Simulation summary

According to LDA, the (001) face of scandium chromium telluride ScCr2Te4 (C2/m) (6.1 Å thick layer) (remark: doubtful: it includes the strain energy of another functional's geometry) has a surface energy γ of 0.83 J/m².

At the rev-vdW-DF2 level, the (100) face of titanium rhodium silicide TiRhSi (Pnma) (6.2 Å thick layer) (remark: doubtful: it includes the strain energy of another functional's geometry) shows a surface energy γ of 2.61 J/m².

According to SG4, the (10-11) face of Ti-Ta-Al compound Ti8Ta6Al (R-3) (11.8 Å thick layer) (remark: doubtful: it includes the strain energy of another functional's geometry) has a surface energy γ of 2.52 J/m².

At the r²SCAN level, the (100) face of cerium iridium germanide CeIrGe3 (I4mm) (8.7 Å thick layer) (remark: doubtful: it includes the strain energy of another functional's geometry) shows a surface energy γ of 1.05 J/m².